First-principles data

When tetragonal RuPtGeSi (P4mm) is calculated with GGA-PBE, the formation energy is -0.3 eV/atom.
When tetragonal Pt5InPb (P4/mmm) is calculated with PET-MAD-S 1.6 (machine-learned potential), the formation energy is -0.3 eV/atom.
We ran PBEsol+D3(BJ) on monoclinic Mg3S2Se (Cm) (remark: doubtful: it includes the strain energy of another functional's geometry) and found that its formation energy is -1.4 eV/atom.
We ran GGA-PBE on tetragonal Hf2Nb2TiC5 (I4mm) (remark: doubtful: it includes the strain energy of another functional's geometry) and found that its formation energy is -0.8 eV/atom.
We ran MACE-MPA-0 (machine-learned potential) on rhombohedral LuNbC2 (R-3m) and found that its formation energy is -0.6 eV/atom.
When AlB3N3As (Imm2) is calculated with LDA (remark: doubtful: it includes the strain energy of another functional's geometry), the formation energy is -0.8 eV/atom.
We ran GGA-PBEsol on cubic HgZn2Pb (F-43m) and found that its formation energy is 0.2 eV/atom.
When orthorhombic B3Al2P3As2 (Imm2) is calculated with GGA-PBEsol, the formation energy is -0.1 eV/atom.
When 1T-VTe2 (P-3m1) is calculated with LDA (remark: doubtful: it includes the strain energy of another functional's geometry), the formation energy is -0.3 eV/atom.
We ran PBE+rVV10L on tetragonal Cs2LiInCl4 (P4mm) (remark: doubtful: it includes the strain energy of another functional's geometry) and found that its formation energy is -1.7 eV/atom.
We ran PET-OMAD-S (machine-learned potential) on monoclinic TiPtPd2Ge2 (P2/m) and found that its formation energy is -0.5 eV/atom.
When orthorhombic HfZrV2Si4 (Pmm2) is calculated with r²SCAN, the formation energy is -0.4 eV/atom.
When tetragonal CsKSn2Cl6 (P4/mmm) is calculated with SevenNet-l3i5 (machine-learned potential), the formation energy is -1.4 eV/atom.
We ran PBE+D3(BJ) on rhombohedral InGaS2 (R3m) and found that its formation energy is -0.6 eV/atom.
When trigonal Co2OS (P3m1) is calculated with GGA-PBE (remark: doubtful: it includes the strain energy of another functional's geometry), the formation energy is -0.5 eV/atom.
We ran optB86b-vdW on orthorhombic VTi3Si8 (Amm2) (remark: doubtful: it includes the strain energy of another functional's geometry) and found that its formation energy is -0.5 eV/atom.